{"formula": "Al3V3O8", "sg": "R-3m", "xc": "r²SCAN+U", "largest atomic moment [μB]": 2.07, "magnetisation [T]": 0.00, "lead of parallel spins over the best other order [meV per magnetic atom]": -166.2}
{"formula": "AlCrO2(OH)2", "sg": "Pc", "xc": "GGA-PBE", "density [g/cm³]": 3.57, "cohesive energy [eV/atom]": 5.01}
{"formula": "SmNi2Zn", "sg": "R-3m", "xc": "GGA-PBE", "bulk modulus [GPa]": 108}
{"formula": "ScHBrCl", "sg": "P6_3mc", "xc": "r²SCAN+rVV10", "density [g/cm³]": 3.72, "energy above competing phases [meV/atom]": 4, "cohesive energy [eV/atom]": 4.05}